Computed values

crystal	space group	case	method	mean radial displacement of the defect's first coordination shell (positive outward) [Å]	maximum change in position of a host atom [Å]
rhombohedral Fe2 La1 Si1	R3m	neutral Si vacancy defect, 32-atom cell	DFT-r2SCAN	-0.023	0.127
monoclinic Au2 Bi1 In1	Pm	neutral Bi vacancy defect, 24-atom cell	DFT-r2SCAN	0.014	0.216